Computed values

ferroelectric orthorhombic (Pca2_1) ZrO2(001) sandwiched between RhAl(110) electrodes under short-circuit conditions, 8 cation planes thick, CsCl-type RhAl strained to fit the film, abrupt single-domain model, polarization counted from cubic fluorite, polarized from bottom to top, with one O moved from the film's outermost layer into the electrode at the top interface, one per 80 Å², neutral cell / r2SCAN+rVV10 (remark: this method missed its lab check; an electrode reconstructed; the defect may be spread over several sites; includes a slide or shear of the stack) / energy to move that O into the electrode: 2.81 eV
MFM capacitor at V = 0 (film: Pca21 Hf0.5Zr0.5O2 (001), both electrodes: ZrB2 (0001) with Zr termination), 8 cation planes thick, ordered alloy, AlB2-type ZrB2 strained to fit the film, abrupt single-domain model, polarization counted from cubic fluorite, polarized from bottom to top, with one O moved from the film's outermost layer into the electrode at the top interface, one per 79 Å², neutral cell / PBEsol with a finer k-mesh on r2SCAN+rVV10 geometries (remark: the same calculation in r2SCAN+rVV10 missed its lab check; the moved atom left the layer that it was put in; the film became distorted at an interface) / energy to move that O into the electrode: 0.09 eV